Simulation summary

near-interface In_Al in an a-Al2O3/a-InGaZnO4 stack, at a depth of 2.0 Å in amorphous Al2O3 from interface 2, 4-fold coordinated by O by HISS (remark: one site in one model; shallow levels aren't counted) -> stable defect charge from VBM to CBM of amorphous InGaZnO4 0.00 e